Calculated properties

According to PBE0, lead replacing indium (Pb$_{In}$) in indium gallium zinc oxide in #160 (1 in 4) (remark: doubtful: the k-mesh, or the interpolation on it, may be too coarse) has a net spin moment of the cell of 0.500 μB and a largest spin moment on one atom of 0.153 μB.

At the MN15-L level, MgYAu$_2$ in #225 shows a density of states within about 0.4 eV of the Fermi level of 0.563 states/eV per atom.

According to PET-MAD-S 1.6 (machine-learned potential), the (11-20) surface of LaRu in #194 (4.9 Å film) has a surface energy of 0.87 J/m².

At the r²SCAN level, zinc replacing silver (Zn$_{Ag}$) in Y$_3$Ag$_2$Al in #123 (1 in 8) shows a substitution energy of -0.11 eV.

According to r²SCAN, Ag$_2$AlBS$_4$ in #5 has an electron effective mass of 0.25 electron masses.

According to r²SCAN+rVV10, germanium replacing silicon (Ge$_{Si}$) (4-fold site) in Zr$_2$NiSi$_2$ in #12 (1 in 12) has a substitution energy of 0.35 eV.

At the DD-r²SCANH level, sulfur replacing oxygen (S$_{O}$) (site 2 of 3) in CsLi$_2$H$_3$O$_3$ in #11 (1 in 12) shows a theoretical widest gap near the Fermi level of 6.412 eV and a theoretical gap between filled and empty levels of 6.412 eV.

According to rev-vdW-DF2, arsenic replacing phosphorus (As$_{P}$) in a sheet of NaAlP$_2$Se$_6$ (25% As) has an ionization energy of 6.30 eV.

At the r²SCAN+SOC level, BaSrCa2Zn2N4 in Amm2 shows a formation energy of -0.68 eV per atom.

At the GGA-PBEsol level, a neutral Ge-on-Sn antisite in SnGe6 in P-1 (28-atom cell) shows a mean outward shift of the defect site's first shell of neighbours of -0.130 Å and a largest shift of a host atom of 0.139 Å.

According to MVS, a freestanding sheet of NbTi$_2$Sn$_2$S$_{10}$ in #12 (1 layer) has a theoretical band gap of 0.00 eV.

At the optB88-vdW level, the (101) surface of Sc$_5$RhAg$_4$ in #123 (6.5 Å film) (remark: doubtful) shows a density of states within about 0.2 eV of the Fermi level of 1.049 states/eV per atom.